Q: What does LDA give for monoclinic (P21/c) HfO2 where Y and Ce occupy 12.5% and 6.25% of the cation sites and compensating vacancies occupy 3.12% of the O sites (stress-free, one quasi-random Hf26Y4Ce2O62 cell)?
A: The mean static permittivity (at fixed strain) is 18.0, the lowest principal static permittivity (at fixed strain) is 16.3, the middle principal static permittivity (at fixed strain) is 17.9 and the highest principal static permittivity (at fixed strain) is 20.0.

Q: What does PBEsol give for monoclinic (P21/c) Hf0.5Zr0.5O2 with Ce on 6.25% of the cation sites (clamped to the polar phase's (001) plane at +2% biaxial strain, in its own lowest orientation, one quasi-random Hf15Zr15Ce2O64 cell) (remark: not checked against measurements)?
A: The mean static permittivity (at fixed strain) is 20.2, the static permittivity normal to the film (at fixed strain, with its long axis in the film's plane and its twofold axis in the film's plane) is 22.9, the mean optical permittivity is 5.25, the lowest principal static permittivity (at fixed strain) is 17.2, the middle principal static permittivity (at fixed strain) is 20.4 and the highest principal static permittivity (at fixed strain) is 23.0.

Task: estimate the r2SCAN+rVV10 result for polar orthorhombic (Pca21) ZrO2 with La on 6.25% of the cation sites and compensating vacancies on 1.56% of the O sites ((111) film at -3% biaxial strain, one quasi-random Zr30La2O63 cell) (remark: not checked against measurements).
Answer: mean static permittivity (at fixed strain) 29.3, static permittivity normal to the film (at fixed strain) 30.7, mean optical permittivity 5.00, static permittivity along the long axis a (at fixed strain) 21.7, static permittivity along b (at fixed strain) 26.5 and static permittivity along the polar axis c (at fixed strain) 39.8

Q: What does r2SCAN+rVV10 give for polar orthorhombic (Pca21) HfO2 with La on 6.25% of the cation sites and Ta on 6.25% of the cation sites ((001) film at -2% biaxial strain, one quasi-random Hf28La2Ta2O64 cell) (remark: not checked against measurements)?
A: The mean static permittivity (at fixed strain) is 21.4, the static permittivity normal to the film (at fixed strain) is 22.6, the mean optical permittivity is 4.81, the static permittivity along the long axis a (at fixed strain) is 18.8, the static permittivity along b (at fixed strain) is 22.7 and the static permittivity along the polar axis c (at fixed strain) is 22.6.

Task: estimate the LDA result for monoclinic (P21/c) Hf0.5Zr0.5O2 where Gd and Ga occupy 3.12% and 3.12% of the cation sites and compensating vacancies occupy 1.56% of the O sites (stress-free, one quasi-random Hf15Zr15GdGaO63 cell).
Answer: mean static permittivity (at fixed strain) 18.6, lowest principal static permittivity (at fixed strain) 15.7, middle principal static permittivity (at fixed strain) 19.4 and highest principal static permittivity (at fixed strain) 20.6

Task: estimate the r2SCAN result for Ba-doped polar orthorhombic HfO2 (Pca2₁) with Ba on 3.12% of cation sites and charge-compensating vacancies on 1.56% of O sites ((111) film at +2% biaxial strain, one quasi-random Hf31BaO63 cell) (remark: not checked against measurements).
Answer: mean static permittivity (at fixed strain) 24.8, static permittivity normal to the film (at fixed strain) 22.7, mean optical permittivity 4.66, static permittivity along the long axis a (at fixed strain) 21.1, static permittivity along b (at fixed strain) 26.4 and static permittivity along the polar axis c (at fixed strain) 27.0

Q: What does r2SCAN give for charge-compensated Sr-doped tetragonal ZrO2 (P42/nmc) with Sr on 9.38% of cation sites and vacancies on 4.69% of O sites (stress-free, one quasi-random Zr29Sr3O61 cell) (remark: the same calculation in r2SCAN+rVV10 missed its lab check; the tetragonal cell is distorted, and is tetragonal only on average; the cell is held, and may deform if free; nearer to cubic than to tetragonal)?
A: The mean static permittivity (at fixed strain) is 37.5, the lowest principal static permittivity (at fixed strain) is 27.5, the middle principal static permittivity (at fixed strain) is 29.4 and the highest principal static permittivity (at fixed strain) is 55.7.

Task: estimate the LDA result for Ga-doped m-HfO2 (P21/c), 18.8 cat% Ga, with 4.69% compensating O vacancies (stress-free, one quasi-random Hf26Ga6O61 cell).
Answer: mean static permittivity (at fixed strain) 16.8, lowest principal static permittivity (at fixed strain) 15.1, middle principal static permittivity (at fixed strain) 17.1 and highest principal static permittivity (at fixed strain) 18.1

Task: estimate the r2SCAN+rVV10 with PBEsol's Born charges and ε∞ result for Ge-alloyed anatase TiO2 with 1 Ge on the Ti sublattice per 16 formula units (stress-free, space group P-4m2, the ideal anatase cell's axes a ≤ b, single domain at 0 K and fixed strain) (remark: this method missed its lab check).
Answer: mean static permittivity 41.7, static permittivity along a 49.7, static permittivity along b 49.7 and static permittivity along c 25.8

Q: What does r2SCAN+rVV10 give for monoclinic (P21/c) ZrO2 with uncompensated vacancies on 3.12% of the O sites (clamped to the polar phase's (111) plane at +2% biaxial strain, in its own lowest orientation, Zr32O62 cell) (remark: not checked against measurements)?
A: The mean static permittivity (at fixed strain) is 21.6, the static permittivity normal to the film (at fixed strain, with its long axis at about 55° to the film's normal, its twofold axis at about 55° to the film's normal and the normal within its obtuse angle) is 22.1, the mean optical permittivity is 5.63, the lowest principal static permittivity (at fixed strain) is 18.5, the middle principal static permittivity (at fixed strain) is 23.0 and the highest principal static permittivity (at fixed strain) is 23.3.

Task: estimate the LDA result for Ba-doped m-Hf0.5Zr0.5O2 (P21/c), 3.12 cat% Ba, with 1.56% compensating O vacancies (clamped to the polar phase's (111) plane at +2% biaxial strain, in its own lowest orientation, one quasi-random Zr16Hf15BaO63 cell) (remark: not checked against measurements).
Answer: mean static permittivity (at fixed strain) 19.7, static permittivity normal to the film (at fixed strain, with its long axis at about 55° to the film's normal, its twofold axis at about 55° to the film's normal and the normal within its obtuse angle) 20.7, mean optical permittivity 5.29, lowest principal static permittivity (at fixed strain) 16.8, middle principal static permittivity (at fixed strain) 20.9 and highest principal static permittivity (at fixed strain) 21.5

Task: estimate the PBEsol result for perovskite-type SrSnO3 ((111) film at -2% biaxial strain, space group P21/c, pseudocubic axes a ≤ b ≤ c, single domain at 0 K and fixed strain) (remark: not checked against measurements).
Answer: mean static permittivity 15.5, static permittivity normal to the film 16.7, static permittivity along a 16.0, static permittivity along b 15.3 and static permittivity along c 15.3

Task: estimate the LDA result for perovskite SrTiO3:Hf (1 Hf_Ti per 4 f.u.) ((001) film clamped to the lattice of SrVO3, space group P4, pseudocubic axes a ≤ b, single domain at 0 K and fixed strain) (remark: the same calculation in r2SCAN+rVV10 missed its lab check; for one orientation of the dopants; the cell is polar, so this may be a frozen ferroelectric's response; omits the quantum motion that keeps real SrTiO3 non-polar).
Answer: mean static permittivity 49.4, static permittivity normal to the film 39.6, static permittivity along a 54.2, static permittivity along b 54.2 and static permittivity along c 39.6

Q: What does LDA give for Sr-doped m-HfO2 (P21/c), 6.25 cat% Sr, with 3.12% compensating O vacancies (stress-free, one quasi-random Hf30Sr2O62 cell)?
A: The mean static permittivity (at fixed strain) is 18.4, the lowest principal static permittivity (at fixed strain) is 15.0, the middle principal static permittivity (at fixed strain) is 18.7 and the highest principal static permittivity (at fixed strain) is 21.6.

Q: What does PBEsol give for perovskite-type KNbO3 ((001) film at +2% biaxial strain, space group Amm2, pseudocubic axes a ≤ b, single domain at 0 K and fixed strain) (remark: the same calculation in r2SCAN+rVV10 missed its lab check; the cell is polar, so this may be a frozen ferroelectric's response)?
A: The mean static permittivity is 47.4, the static permittivity normal to the film is 101, the static permittivity along a is 20.5, the static permittivity along b is 20.6 and the static permittivity along c is 101.

Q: What does PBEsol give for In-doped m-HfO2 (P21/c), 18.8 cat% In, with 4.69% compensating O vacancies (stress-free, one quasi-random Hf26In6O61 cell)?
A: The mean static permittivity (at fixed strain) is 17.1, the lowest principal static permittivity (at fixed strain) is 14.6, the middle principal static permittivity (at fixed strain) is 17.7 and the highest principal static permittivity (at fixed strain) is 18.9.

Q: What does PBEsol give for Sr-doped polar orthorhombic ZrO2 (Pca2₁) with Sr on 3.12% of cation sites and charge-compensating vacancies on 1.56% of O sites ((111) film at -2% biaxial strain, one quasi-random Zr31SrO63 cell) (remark: not checked against measurements)?
A: The mean static permittivity (at fixed strain) is 25.5, the static permittivity normal to the film (at fixed strain) is 27.3, the mean optical permittivity is 5.46, the static permittivity along the long axis a (at fixed strain) is 21.7, the static permittivity along b (at fixed strain) is 26.4 and the static permittivity along the polar axis c (at fixed strain) is 28.5.

Task: estimate the LDA result for charge-compensated Er-doped tetragonal HfO2 (P42/nmc) with Er on 6.25% of cation sites and vacancies on 1.56% of O sites (clamped to the polar phase's (001) plane at 0% biaxial strain, in its own lowest orientation, one quasi-random Hf30Er2O63 cell) (remark: the same calculation in r2SCAN+rVV10 missed its lab check; the tetragonal cell is distorted, and is tetragonal only on average; linear only in small fields).
Answer: mean static permittivity (at fixed strain) 33.1, static permittivity normal to the film (at fixed strain, with its fourfold axis in the film's plane) 37.2, lowest principal static permittivity (at fixed strain) 21.0, middle principal static permittivity (at fixed strain) 33.3 and highest principal static permittivity (at fixed strain) 45.0

Task: estimate the PBEsol result for Be-doped m-ZrO2 (P21/c), 3.12 cat% Be, with 1.56% compensating O vacancies (clamped to the polar phase's (111) plane at +2% biaxial strain, in its own lowest orientation, one quasi-random Zr31BeO63 cell) (remark: not checked against measurements).
Answer: mean static permittivity (at fixed strain) 22.1, static permittivity normal to the film (at fixed strain, with its long axis at about 55° to the film's normal, its twofold axis at about 55° to the film's normal and the normal within its obtuse angle) 22.0, mean optical permittivity 5.39, lowest principal static permittivity (at fixed strain) 19.1, middle principal static permittivity (at fixed strain) 23.1 and highest principal static permittivity (at fixed strain) 24.0

Q: What does PBEsol give for Gd-doped polar orthorhombic ZrO2 (Pca2₁) with Gd on 6.25% of cation sites and charge-compensating vacancies on 1.56% of O sites ((111) film at -2% biaxial strain, one quasi-random Zr30Gd2O63 cell) (remark: not checked against measurements; the polar phase is strongly distorted)?
A: The mean static permittivity (at fixed strain) is 31.9, the static permittivity normal to the film (at fixed strain) is 31.9, the mean optical permittivity is 5.44, the static permittivity along the long axis a (at fixed strain) is 23.1, the static permittivity along b (at fixed strain) is 31.6 and the static permittivity along the polar axis c (at fixed strain) is 40.9.

Task: estimate the r2SCAN+rVV10 result for P42/nmc-phase ZrO2 (tetragonal) (clamped to the polar phase's (101) plane at +1% biaxial strain, in its own lowest orientation) (remark: this method missed its lab check).
Answer: mean static permittivity (at fixed strain) 50.3, static permittivity normal to the film (at fixed strain, with its fourfold axis at about 45° to the film's normal) 40.9, lowest principal static permittivity (at fixed strain) 17.9, middle principal static permittivity (at fixed strain) 65.3 and highest principal static permittivity (at fixed strain) 67.7

Task: estimate the LDA result for m-ZrO2 (P21/c) with Ge on 6.25% of cation sites, layered dopant ordering in contiguous cation planes normal to the polar-phase c axis (stress-free, Zr30Ge2O64 cell).
Answer: mean static permittivity (at fixed strain) 19.4, lowest principal static permittivity (at fixed strain) 16.3, middle principal static permittivity (at fixed strain) 19.9 and highest principal static permittivity (at fixed strain) 22.2

Q: What does r2SCAN+rVV10 give for Lu-doped polar orthorhombic ZrO2 (Pca2₁) with Lu on 6.25% of cation sites and charge-compensating vacancies on 1.56% of O sites ((111) film at +2% biaxial strain, one quasi-random Zr30Lu2O63 cell) (remark: not checked against measurements)?
A: The mean static permittivity (at fixed strain) is 28.8, the static permittivity normal to the film (at fixed strain) is 27.8, the mean optical permittivity is 4.96, the static permittivity along the long axis a (at fixed strain) is 22.2, the static permittivity along b (at fixed strain) is 29.7 and the static permittivity along the polar axis c (at fixed strain) is 34.5.

Q: What does r2SCAN+rVV10 give for Gd/Nb co-doped tetragonal Hf0.5Zr0.5O2 (P42/nmc) with 12.5% Gd and 12.5% Nb on the cation sites (stress-free, one quasi-random Hf12Zr12Gd4Nb4O64 cell) (remark: this method missed its lab check)?
A: The mean static permittivity (at fixed strain) is 36.6, the lowest principal static permittivity (at fixed strain) is 22.5, the middle principal static permittivity (at fixed strain) is 41.5 and the highest principal static permittivity (at fixed strain) is 45.7.